First-principles data

Task: estimate the HSE06 result for a Zr–vacancy defect pair (Zr_Ga–V_Ga) in monoclinic gallium oxide (at Ga sites with 4 O neighbors (average 1.84 Å) and 4 O neighbors (average 1.84 Å), spin moment 2 μB in the 0 charge state and 1 μB in the -1 charge state) (remark: it has rearranged away from the named sites; one charge is never the lowest (negative U); the carrier changes its orbital on the way; such barriers missed their lab check, and real ones can be far lower).
Answer: Marcus capture barrier (electron capture at charge 0) 0.21 eV

Q: What does r2SCAN give for Ge on Si's site next to interstitial N in diamond cubic Si in Fd-3m (net spin 1 μB at charge 0 and 0 μB at charge -1, in a metastable form at charge 0) (remark: such barriers missed their lab check, and real ones can be far lower)?
A: The Marcus capture barrier (electron capture at charge 0) is 0.67 eV and the Marcus capture barrier (hole capture at charge -1) is 0.00 eV.